Simulation summary

HfZr5C5 (Cm, no. 8) | r²SCAN, for its lowest face | surface energy: 1.85 J/m2 | WF: 3.45 eV
Sc2TiN (Immm, no. 71) | r²SCAN, for its lowest face | surface energy: 1.27 J/m2 | WF: 3.17 eV
PbBiNi2O6 (R3, no. 146) | r²SCAN+U, for its lowest face | surface energy: 0.69 J/m2 | WF: 4.80 eV
hafnium silicate (HfSiO4) (I41/amd, no. 141) | r²SCAN, for its lowest face | surface energy: 1.17 J/m2 | E_vac − E_VBM for this surface: 7.78 eV
Y2NiGa (P21/m) | r²SCAN, for its lowest face | surface energy: 0.90 J/m2 | WF: 2.84 eV
ScCoB2 (Pnma, no. 62) | r²SCAN, for its lowest face | surface energy: 2.28 J/m2 | WF: 2.80 eV
Sc5Sn2Bi2 (Cmce) | r²SCAN+rVV10, for its lowest face | surface energy: 0.82 J/m2 | WF: 4.35 eV
MgZr2In5 (Pbam, no. 55) | r²SCAN, for its lowest face | surface energy: 0.73 J/m2 | WF: 4.18 eV
Ti6SiN4 (Cmcm, no. 63) | r²SCAN, for its lowest face | surface energy: 1.56 J/m2 | WF: 3.51 eV
SrPd (Cmcm, no. 63) | r²SCAN, for its lowest face | surface energy: 0.45 J/m2 | WF: 2.53 eV
NiPdSi (P-62m, no. 189) | r²SCAN, for its lowest face | surface energy: 1.72 J/m2 | WF: 4.96 eV
GaTi6N4 (Cmcm, no. 63) | r²SCAN, for its lowest face | surface energy: 1.68 J/m2 | WF: 3.46 eV
Hf2Te (P4/nmm, no. 129) | r²SCAN+rVV10, for its lowest face | surface energy: 0.24 J/m2 | WF: 3.92 eV
Nb5Se8 (C2/m, no. 12) | PBEsol, for its lowest face | surface energy: 0.07 J/m2 | WF: 5.50 eV
CsSrFe4As4 (P4/mmm, no. 123) | r²SCAN, for its lowest face | surface energy: 0.28 J/m2 | WF: 0.76 eV
CdSn2As2 (R-3m, no. 166) | r²SCAN+rVV10, for its lowest face | surface energy: 0.51 J/m2 | WF: 4.48 eV